Computed values

Na2SnF4 (space group C2/c) was studied in r2SCAN, where its nearest-neighbour Sn–F distance equals 2.11 Å and its nearest-neighbour Na–F distance equals 2.23 Å. CsNaMg2Sb2 (space group P4mm) was studied in r2SCAN+rVV10, where its energy separation between the two highest valence bands equals 0.00 eV. NaScGe2O6 (space group C2/c) was studied in r2SCAN, where its Sc quadrupolar coupling constant C_Q (absolute value) equals 5.87 MHz, its highest nuclear quadrupole resonance frequency of scandium equals 1.23 MHz, its germanium electric field gradient (V_zz) equals -7.06 ×10²¹ V/m², its germanium electric field gradient (EFG) asymmetry parameter equals 0.29, its Ge quadrupolar coupling constant C_Q (absolute value) equals 33.4 MHz and its highest nuclear quadrupole resonance frequency of germanium equals 5.54 MHz. GdIBr (space group Pm) was studied in r2SCAN+rVV10, where its density-of-states mass m_d* for holes equals 7.2 mₑ, its effective density of states in the valence band at 300 K equals 4.8e+20 cm⁻³ and its ΔE to next VB (same spin) equals 0.10 eV. Within r2SCAN shifted to the HSE06 gap, Sr2ZnO2Cl2 (space group I4/mmm) is found to have a refractive index perpendicular to the c axis at 589 nm of 1.87 and a refractive index n_c at 589 nm of 1.89. C17H13NOS2 (space group P-1) was studied in r2SCAN+rVV10, where its nitrogen 2p occupation number per atom equals 3.1, its normalized first moment of the occupied N 2p projected density of states about the VBM equals -6.19 eV, its sulfur 3p occupation number per atom equals 4.0 and its normalized first moment of the occupied S 3p projected density of states about the VBM equals -2.57 eV. Within r2SCAN+U, Bi12CoO20 (space group I23) is found to have a magnetic moment of 0.15 μB/atom. C14H8AgN5 (space group C2/c) was studied in r2SCAN+rVV10, where its 44 component of the elastic stiffness tensor in Voigt notation equals 4.4 GPa, its 55 component of the elastic stiffness tensor in Voigt notation equals 25.8 GPa, its 66 component of the elastic stiffness tensor in Voigt notation equals 5.7 GPa, its 15 component of the elastic stiffness tensor in Voigt notation equals 11.3 GPa, its 25 component of the elastic stiffness tensor in Voigt notation equals 7.5 GPa and its 35 component of the elastic stiffness tensor in Voigt notation equals 36.6 GPa. Pd2CuSn (space group Pmmn) was studied in r2SCAN, where its free-carrier plasma frequency equals 6.91 eV, its Fermi velocity v_F (rms) equals 8.40 ×10⁵ m/s, its resistivity–mean free path product (ρλ) equals 9.58 ×10⁻¹⁶ Ω m², its minimum plasma energy ħω_p equals 5.43 eV, its largest principal value of ω_p equals 7.74 eV and its electrical resistivity times electron mean free path (ρ·λ) for transport along the best axis equals 7.92 ×10⁻¹⁶ Ω m². CoNiPt4 (space group P4/mmm) was studied in r2SCAN, where its 11 component of the elastic stiffness tensor in Voigt notation equals 432 GPa, its 12 component of the elastic stiffness tensor in Voigt notation equals 128 GPa, its 13 component of the elastic stiffness tensor in Voigt notation equals 188 GPa, its 33 component of the elastic stiffness tensor in Voigt notation equals 312 GPa, its 44 component of the elastic stiffness tensor in Voigt notation equals 110 GPa and its 66 component of the elastic stiffness tensor in Voigt notation equals 67.5 GPa. InGaSn2 (space group P4/mmm) was studied in r2SCAN, where its calculated E_g (with SOC) equals 0.00 eV. La4Cu2N (space group I4/mmm) was studied in r2SCAN, where its worst-axis ρ_0λ equals 47.4 ×10⁻¹⁶ Ω m². SrMn4S8 (space group R-3m) was studied in r2SCAN, where its saturation magnetisation μ_0M_s equals 0.19 T and its spin polarisation at the Fermi level equals 17 %. La3InGe (space group Fmmm) was studied in r2SCAN, where its formation energy equals -0.70 eV per atom. Within r2SCAN+rVV10, SrAl2Cl8 (space group I41/acd) is found to have a band gap pressure coefficient of 104 meV/GPa, a calculated bandgap volume deformation potential α_V of -1.46 eV, a calculated derivative of the smallest direct gap with respect to ln V of -1.29 eV and a bulk modulus under hydrostatic loading of 14.0 GPa. Within r2SCAN, KCuF4 (space group P2_1/c) is found to have a convex hull distance ΔE_hull of 23 meV atom⁻¹, an E_coh of 3.56 eV per atom and a mass per unit volume of 3.31 g cm⁻³.